Calculated properties

binary-encounter-Bethe (BEB) theory on G0W0 levels//ωB97X-D3(BJ) predicts that gaseous HNMe2 (name: dimethylamine) (remark: not checked against measurements) has an E(σ_max) for electron-impact ionization of 76 eV.

harmonic transition-state theory on RPBE//rev-vdW-DF2 gives the reaction CH3OH* → CH3O* + H* on Rh(111) precovered with 1.9 (Cp) per nm² (1.57 nm² cell) (remark: any barrier to entering the layer is left out) a log10(s_r) at 300 °C, with s_r the reactive sticking coefficient without blocking by the layer of -10.6.

RPBE//rev-vdW-DF2 gives *CHCCH₂O → *CHCCHO + *H over Co(0001) (remark: not checked against measurements) a ΔE_rxn (species adsorbed separately) of -0.04 eV.

HSE06 on r2SCAN+rVV10 geometries predicts that a free-standing ZrO₂ slab (parent phase: tetragonal P42/nmc, orientation: (112), cation layers: 8) (indexed on a 3.6 × 3.6 × 5.2 Å cell, with 1 × (O replaced by NH) on each face per 37 Å² cell) (remark: not checked against measurements; sensitive to the arrangement of H; the k-mesh can miss a band edge) has a mean electron affinity of the two faces of 1.48 eV and a calculated band-gap energy (counting any surface states) of 5.03 eV.

HSE06 on r2SCAN geometries gives a Zn atom (bonded to 4 O; 3.36 Å from the defect) at an O vacancy (charge 0; the missing O was bonded to 3 Ga; nearest metals Ga at 1.4 Å, Ga at 2.2 Å, Ga at 2.8 Å, Zn at 3.3 Å and Ga at 3.3 Å) in amorphous Ga-Zn oxide (Ga:Zn = 2:1) (remark: such values missed their lab check; a learned potential made the glass) a ⁶⁷Zn quadrupolar coupling constant C_Q of 20.8 MHz.

HSE06 (partly with r2SCAN force constants) + T-matrix and Boltzmann transport predicts that a Si-for-N substitution (SiN) in wurtzite gallium nitride (P6₃mc) (neutral, 1 unpaired electron, averaged over directions) (remark: the same calculation in r2SCAN missed its lab check; leaves out scattering by the defect's spin or reorientation; the change in the bonds probably reaches beyond the atoms calculated; from a small supercell, whose images affect the defect strongly) has a concentration of defects at which the phonon thermal conductivity at room temperature falls by 10% of 2.2e+18 cm^-3 and a concentration of defects at which the phonon thermal conductivity at room temperature falls by 50% of 3.4e+19 cm^-3.

r2SCAN+rVV10 predicts that the etch step CH3F(g) → CH3 (on 1 Mo) + F (on 1 Mo) (CH3F breaking its C-F bond) on bare β-Mo2N(001) (1.44 nm² cell) (remark: its electronic state is in doubt; r2SCAN+rVV10's magnetism here may be an artefact; the surface is metastable, as it has a lower form) has a zero-point energy correction to the activation barrier, relative to the adsorbed state of -0.13 eV, a ZPE(TS) − ZPE(separated reactants) of -0.08 eV and a zero-point energy change upon adsorption prior to reaction of 0.05 eV.

ωB97X-D3(BJ) (ωB97X-V for some structures) predicts that the gas-phase ligand exchange Ru(C2H5)Cp(CO)2 + Al(CH3)3 → Ru(C2H5)(CH3)(CO)2 + Al(CH3)2Cp has a reaction entropy change ΔS at 298 K and a pressure of 1 bar of 14.4 J/(mol K) and a ZPE contribution to the enthalpy of reaction of -2.4 kJ mol⁻¹.